crystal  system  functional  remark  most stable charge state from VBM to CBM of ML MoS2 [e]
O vacancy near the interface of amorphous HfO2 on single-layer MoS2  layer: amorphous HfO2, distance from interface 1: 5.2 Å, bonded atoms: 4 Hf  HSE06+D3(BJ)  one site in one model; shallow levels aren't counted; a nearby site is lower; a lower state of another sort isn't counted; a lower structure may be missing  2